Simulation summary

When the (100) surface of SrRhGa (space group P4/nmm) (13.1 Å film) is calculated with DFT-PBEsol (remark: doubtful), the density of states within about 0.2 eV of the Fermi energy is 0.630 states/eV per atom.
We ran OFR2 on NbGe (space group P2_13) and found that its density of states within about 0.2 eV of the Fermi energy is 0.484 states/eV per atom.
When Cu3Ge (copper germanide) (space group Pm-3m) is calculated with optPBE-vdW, the density of states within about 0.2 eV of the Fermi energy is 0.318 states/eV per atom and the ⟨v_F⟩ is 9.879 10⁵ m/s.
When a slab model of the (001) surface of Ni3La2Si2 (thickness: approx. 12 Å, indexing: ordered cell, substitution: Pt for outermost Ni) is calculated with optB88-vdW, the density of states within about 0.2 eV of the Fermi energy is 0.635 states/eV per atom.
When a (110) film of La3Ag2Zn (about 11 Å thick ({110} on the underlying cubic axes), with Y for the outermost La) is calculated with DFT-PBEsol, the density of states within about 0.2 eV of the Fermi energy is 1.113 states/eV per atom.
When a (1 0 0)-oriented NiHfSi2 surface (space group P4/nmm) (14.6-Å-thick slab) is calculated with TM, the density of states within about 0.2 eV of the Fermi energy is 0.574 states/eV per atom.
We ran DFT-r2SCAN on a (1 0 0)-oriented Ga2Co3Ge2 surface (space group Immm) (5.8-Å-thick slab) and found that its density of states within about 0.2 eV of the Fermi energy is 0.874 states/eV per atom.
We ran MS-PBEl on the (101) surface of TaSn2 (space group I4/mcm) (8.6 Å film) and found that its density of states within about 0.2 eV of the Fermi energy is 0.524 states/eV per atom.